{"formula": "SnGe2Si4", "sg": "P1", "case": "Sb substituting for Ge (site 3 of 4), 1 in 8", "xc": "r²SCAN", "electronic density of states near the Fermi level (within about 0.4 eV) [states/eV per atom]": 0.200}
{"formula": "Mg8Bi", "sg": "I4/mmm", "case": "(100) surface, 9.7 Å film", "xc": "r²SCAN", "mean NN distance [Å]": 3.143, "film thickness measured between the outermost atomic centers [Å]": 8.096, "shortest interatomic distance [Å]": 3.115}
{"formula": "Y4Sb3", "sg": "No. 220", "case": "substitutional In on the Sb site (In_Sb), site fraction 1/12", "xc": "OFR2", "electronic density of states near the Fermi level (within about 0.4 eV) [states/eV per atom]": 0.887}
{"formula": "BeCdSn2As4 (100) surface", "sg": "No. 82", "case": "t_film = 5.8 Å", "xc": "HSE06", "specific surface energy [J/m²]": 0.70}